Computed values

compound & space group & case & theory & remark & result \\
\hline
the reaction Si3H8* → SiH3SiHSiH3* + H* on Si-terminated MnP-type RhSi(011) (axes b < a < c) precovered with 8.8 Cl per nm² & - & 1.58 nm² cell & r2SCAN+rVV10//rev-vdW-DF2 & the same calculation in rev-vdW-DF2 missed its lab check on clean surfaces' barriers; the barrier may be far too high, as the path may not begin at the reactant's lowest pose; the layer rearranges into a higher form than its reference, and a lower one may exist; the barrier may be too low, as DFT didn't follow the whole path & forward activation barrier from the adsorbed reactant 0.66 eV; E$_{TS}$ relative to the gas-phase reactant -0.17 eV \\
reaction SiH$_{2}$Cl$_{2}$* → SiH$_{2}$Cl* + Cl* on Si-terminated NbSi$_{2}$(10$\bar{1}$2) precovered with 9.1 Cl per nm² & - & 1.53 nm² cell & RPBE//rev-vdW-DF2 & the surface itself rearranges; the layer rearranges into a higher form than its reference, and a lower one may exist; an adsorbed state may be short-lived; the layer has a lower arrangement that the search missed; counts from the reactant's rearranged layer; the top may be too high, as its layer is in a higher form than the reactant's; the search may have missed a lower arrangement of the layer; may include a further rebuilding of the surface; only an estimate, as no saddle converged & transition-state energy relative to the separately adsorbed products 2.21 eV \\
alpha-Ga2O3 & R-3c & interstitial Pt & r2SCAN with HSE06 band edges & a lower state may be missing; an unsure finite-size correction; a charge may not be stable; the guest may have taken a host atom's site & ZPL energy for hole capture by the +3 charge state 2.63 eV; relaxation energy for hole capture in charge state +3 1.72 eV; 300 K emission peak width (FWHM) for capture of a VBM hole by the +3 charge state 0.81 eV \\
the reaction HF* → F* + H* on Si-terminated IrSi(011) (axes b < a < c) precovered with 10.2 F per nm² & - & 1.57 nm² cell & harmonic transition-state theory on r2SCAN+rVV10//rev-vdW-DF2 & the same calculation in rev-vdW-DF2 missed its lab check on clean surfaces' barriers; the surface itself rearranges; the layer rearranges into a lower form than its reference; an adsorbed state may be short-lived; the layer has a lower arrangement that the search missed; counts from the reactant's rearranged layer; the search may have missed a lower arrangement of the layer; may include a further rebuilding of the surface & log10 of the forward rate constant in s⁻¹ at 200 °C 5.5; log10 of the forward rate constant in s⁻¹ at 300 °C 6.7; log10 of the forward rate constant in s⁻¹ at 400 °C 7.5 \\